DFT results

DFT-HSE06 gives Zn3(AsO4)2 (zinc arsenate) [#14] a calculated Eg^dir of 4.56 eV, a density of 4.48 g/cm^3 and an energy relative to competing phases of 12 meV per atom. When Zn3(AsO4)2 (phase not stated) is measured, the density is 4.913 g/cm³ (288 K).
r²SCAN+rVV10 predicts that GePd2Sr2 [#43] has a volume per atom of 24 Å^3/atom.
DFT-r2SCAN predicts that GaMg2Pd2 [#71] has a spin polarization of the current (negative for minority spin) of 0.00 %, a ħω_p (minimum over directions) of 4.82 eV, a largest plasma energy ħω_p along any direction of 8.50 eV, a bulk resistivity times mean free path, ρ0λ of 11.0 10⁻¹⁶ Ω m², a ρ0λ along the optimal transport axis of 7.2 10⁻¹⁶ Ω m² and a product of bulk resistivity and mean free path along the least favourable axis of 19.4 10⁻¹⁶ Ω m².
r²SCAN+rVV10 gives CdLiSr3 [#63] a calculated energy gap of 0.0 eV.
DFT-HSE06 predicts that ordered Mg0.5Hg0.5Te [#160] has a calculated energy gap of 1.0 eV.
r²SCAN+rVV10 predicts that N2Ra3Sb2Sr3(10-11) [#194] (remark: may be polar) has a surface energy γ of 0.8 J m⁻².
Boltzmann equation in r²SCAN+rVV10 predicts that AgAsCu2Te4 [#82] (temperature: 300) has a r2SCAN+vdW average phonon linewidth-to-frequency ratio at 300 K of 2.5 %.
DFT-r2SCAN gives CsO6SbTe [#74] a density of 5.94 g/cm^3, an energy relative to competing phases of -86 meV per atom and a cohesive energy per atom of 4.02 eV atom⁻¹.